| Compound | Space group | Case | Theory | Remark | Result |
|---|---|---|---|---|---|
| Ag2GeS2Te | #44 | - | DFT-PBEsol | - | formation energy -0.2 eV per atom |
| OsP4 | #20 | - | DFT (LDA) | doubtful: it includes the strain energy of another functional's geometry | formation energy -0.4 eV per atom |
| Sr2HgO2Cl2 | #12 | - | DFT-PBEsol | - | volume 22 Å³ per atom |
| TaZr2S6 | #164 | - | r2SCAN+D3(BJ) | - | formation energy -1.6 eV per atom |
| BeZnSe2 | #33 | at a pressure of 3 GPa | DFT-r2SCAN | - | longest distance from Be to its first shell of neighbours 2.222 Å; change in volume -3.787 % |
| Cd2HgZn3Te6 | #156 | - | DFT-r2SCAN | - | lattice constant a 4.471 Å; lattice constant c 22.08 Å; density 6.025 g/cm³; mean distance to the nearest neighbour 2.707 Å |
| CdO | #160 | +2% uniaxial deformation along [0001] | DFT (LDA) | - | lowest optical phonon at the zone centre (negative if imaginary) 41.92 cm⁻¹ |
| RbBa2TaO5 | #71 | (010) in-plane biaxial strain of -0.8% | evGW0@PBEsol | - | calculated smallest direct gap 4.993 eV |
| SrYAl4 | #119 | - | WC | - | volume 24 Å³ per atom |
| Rb2Ra2O3 | #12 | - | DFT-r2SCAN | - | electron effective mass 0.40 electron masses |
| CaGa2B2O7 | #155 | - | DFT-PBEsol | doubtful | hole mass (harmonic mean over directions) 6.854 m_e |
| Mg3Te2S | #8 | - | rVV10 | - | volume 30 Å³ per atom |
| Pt2AgZn | #123 | - | DFT-r2SCAN | - | density 15.43 g/cm³; mean distance to the nearest neighbour 2.683 Å; lattice constant a 2.835 Å; lattice constant c 7.543 Å; mean distance from the Pt site to its 13 nearest neighbours 2.830 Å |
| Ta3Ir4Cu | #47 | - | DFT-HSE06 | - | volume 15 Å³ per atom |
| ZrNiSi2 | #51 | using the ZrTiSi2 cell parameters | DFT-r2SCAN | - | mean distance to the nearest neighbour 2.451 Å; mean distance from the Ni site to its 7 nearest neighbours 2.548 Å |
| ZrTiTe4 | C2/m | -1.2% uniaxial strain along [100] | HSE06+D3(BJ) | - | density of states within about 0.2 eV of the Fermi level 0.226 states/eV per atom |